Computed values

We ran rev-vdW-DF2 on Y on Mo's site beside an adatom of H in free-standing monolayer 2H-MoS2 (remark: an unsure charge correction; such values missed their lab check) and found that its ε(-/2-) − Ev is 1.79 eV, its Ec − ε(-/2-) is -0.07 eV and its (-1/-2) transition level referenced to vacuum is -4.37 eV.
We ran HSE06 on Fe on Li's site in ferroelectric LiNbO3 (space group R3c) (remark: less sure for a partly filled d or f shell; a charge may not be stable; the carriers may be the host's own; the host's gap is unsure; this method missed its lab check) and found that its ε(5+/4+) − Ev is 0.82 eV and its Ec − ε(5+/4+) is 4.31 eV.
We ran r2SCAN with HSE06 band edges on Ba substituting for Ga in zinc-blende GaP (space group No. 216) (remark: this method missed its lab check) and found that its ε(0/-) − Ev is 1.12 eV and its Ec − ε(0/-) is 1.14 eV.
We ran r2SCAN on the C–Cr complex (C_Si–Cr_i) in diamond cubic Si (space group No. 227) (μ_tot(q = +1) = 5 μB, μ_tot(q = 0) = 4 μB, q = 0 in a metastable atomic configuration) (remark: the pair isn't bound at some charges; this method missed its lab check) and found that its ε(+/0) − Ev is 0.58 eV and its Ec − ε(+/0) is 0.19 eV.
When Pb substituting for Al in Al4Sb3As (space group No. 215) (chemically ordered alloy) is calculated with HSE06 (remark: spin-orbit coupling matters here, and is left out; this method missed its lab check), the ε(+/0) − Ev is 1.01 eV, the Ec − ε(+/0) is 0.42 eV, the ε(0/-) − Ev is 1.30 eV and the Ec − ε(0/-) is 0.13 eV.
We ran HSE06 on the vacancy–H complex (V_Hf–H_i) in m-HfO2 (μ_tot(q = +1) = 0 μB, μ_tot(q = 0) = 1 μB, q = 0 in a metastable atomic configuration) and found that its ε(+/0) − Ev is 1.66 eV and its Ec − ε(+/0) is 4.06 eV.
When Ir substituting for Al in ScAl7N8 (space group No. 8) (alloy with ordered site occupancy, 2a crystallographic site with 4 adjacent nitrogen atoms, 1.91 Å away on average) is calculated with G0W0 from r2SCAN + r2SCAN relaxation energies (remark: spin-orbit coupling matters here, and is left out; less sure for a partly filled d or f shell; the host's gap may be too narrow; not converged with the cell's size; not checked against measurements), the ε(2+/+) − Ev is 1.71 eV, the ε(+/0) − Ev is 2.60 eV and the ε(0/-) − Ev is 3.53 eV.
We ran G0W0 from r2SCAN + r2SCAN relaxation energies on Co in an interstitial position in Zn2SnO4 (space group No. 91) (remark: a lower state may be missing; less sure for a partly filled d or f shell; a charge may not be stable; an unsure finite-size correction; the carriers may be the host's own; the host's gap may be too narrow; the guest may have taken a host atom's site; not converged with the cell's size; not checked against measurements) and found that its ε(4+/3+) − Ev is -0.03 eV.
When W substituting for Al in InAlP2 (space group No. 115) is calculated with r2SCAN with HSE06 band edges (remark: spin-orbit coupling matters here, and is left out; less sure for a partly filled d or f shell; a charge may not be stable), the ε(2+/+) − Ev is 0.21 eV and the Ec − ε(2+/+) is 2.06 eV.
We ran HISS on P on In's site in zinc-blende InP (space group F-43m) (net spin 1 μB at charge +1 and 0 μB at charge 0, in a metastable form at charge 0) (remark: this method missed its lab check) and found that its ε(+/0) − Ev is 1.32 eV and its Ec − ε(+/0) is 0.41 eV.
We ran HSE06 on Ru in an interstitial position in Al7BN8 (space group No. 8) (chemically ordered alloy) (remark: a lower state may be missing; less sure for a partly filled d or f shell; the host's gap may be too narrow; this method missed its lab check) and found that its ε(3+/2+) − Ev is 0.83 eV, its Ec − ε(3+/2+) is 4.21 eV, its ε(2+/0) − Ev is 2.14 eV, its Ec − ε(2+/0) is 2.91 eV, its ε(0/-) − Ev is 3.47 eV and its Ec − ε(0/-) is 1.57 eV.
We ran r2SCAN on the C–C complex (C_Ge–C_Ge) in diamond-cubic Ge (μ_tot(q = -1) = 1 μB, μ_tot(q = -2) = 0 μB) (remark: the spin is unsure; the pair isn't bound at some charges; one charge would lose its carrier to a band; this method missed its lab check) and found that its ε(-/2-) − Ev is 0.47 eV and its Ec − ε(-/2-) is -0.03 eV.
When P substituting for Se in 2H-WSe2 (space group No. 194) (μ_tot(q = 0) = 1 μB, μ_tot(q = -1) = 0 μB) is calculated with r2SCAN (remark: depends on the cell's size; this method missed its lab check), the ε(0/-) − Ev is 0.07 eV and the Ec − ε(0/-) is 1.01 eV.
We ran DD-r2SCAN on the P–O complex (P_Si–O_i) in low quartz (SiO2) (μ_tot(q = +1) = 0 μB, μ_tot(q = 0) = 1 μB, q = 0 in a metastable atomic configuration) and found that its ε(+/0) − Ev is 4.27 eV and its Ec − ε(+/0) is 6.31 eV.
When the As–Be complex (As_Ga–Be_Ga) in zinc-blende GaAs (space group No. 216) (energetically preferred configuration in each charge state) is calculated with DD-r2SCAN, the ε(+/0) − Ev is 0.65 eV, the dε(+1/0)/dP, referenced to the VBM is 15 meV/GPa and the pressure coefficient of the energy separation from the (+1/0) level up to the CBM is 99 meV/GPa.
We ran HSE06 on the Sc–Ta complex (Sc_Hf–Ta_Hf) in HfZrO4 (space group No. 7) (alloy with ordered site occupancies, energetically preferred defect structure taken separately for each charge) (remark: not checked against measurements) and found that its ε(0/-) − Ev is 4.84 eV, its dε(0/-1)/dP, referenced to the VBM is 15 meV/GPa and its pressure coefficient of the energy separation from the (0/-1) level up to the CBM is -4 meV/GPa.
We ran HSE06 on Mo substituting for Zn in wurtzite ZnO (space group No. 186) (μ_tot(q = +3) = 1 μB, μ_tot(q = +2) = 2 μB) and found that its ε(3+/2+) − Ev is 1.10 eV and its Ec − ε(3+/2+) is 1.44 eV.
We ran DD-r2SCAN on Te substituting for O in alpha-Al2O3 (μ_tot(q = +4) = 0 μB, μ_tot(q = +3) = 1 μB) (remark: it has rearranged away from the named sites; one charge is never the lowest (negative U); an unsure charge correction) and found that its ε(4+/3+) − Ev is 4.42 eV and its Ec − ε(4+/3+) is 5.73 eV.
We ran HISS on P on N's site next to interstitial Ga in wurtzite GaN (space group P63mc) (net spin 1 μB at charge +2 and 0 μB at charge +1) (remark: one charge is never the lowest (negative U); this method missed its lab check) and found that its ε(2+/+) − Ev is 2.21 eV and its Ec − ε(2+/+) is 1.85 eV.
We ran HSE06 on Pt in an interstitial position in GaAl3P4 (space group No. 215) (chemically ordered alloy) (remark: a lower state may be missing; spin-orbit coupling matters here, and is left out; less sure for a partly filled d or f shell; this method missed its lab check) and found that its ε(+/0) − Ev is 0.48 eV and its Ec − ε(+/0) is 1.82 eV.
We ran HSE06 on As substituting for O in baddeleyite (ZrO2) (Wyckoff position 4e, coordinated by 3 Zr and 1 O at an average distance of 2.21 Å) (remark: an unsure finite-size correction; the host's gap may be too narrow; not checked against measurements) and found that its ε(7+/5+) − Ev is 1.20 eV and its Ec − ε(7+/5+) is 4.08 eV.
When Cr substituting for Ga in GaAlSb2 (space group No. 115) (chemically ordered alloy) is calculated with r2SCAN+rVV10 with HSE06 band edges (remark: spin-orbit coupling matters here, and is left out; less sure for a partly filled d or f shell; this method missed its lab check), the ε(0/-) − Ev is 0.59 eV and the Ec − ε(0/-) is 0.50 eV.